1. a-InGaZnO4 (cooling rate 3 K/ps), O atom (bonded to 3 Ga; 2.72 Å from the defect) at interstitial H (charge +1; as a hydroxyl; nearest metals In at 2.3 Å, Zn at 2.4 Å, Zn at 2.4 Å, Ga at 2.7 Å and In at 2.8 Å): LAK on r2SCAN geometries (remark: such values missed their lab check; a learned potential made the glass; includes a lasting rearrangement of the glass) C_Q(¹⁷O) 4.80 MHz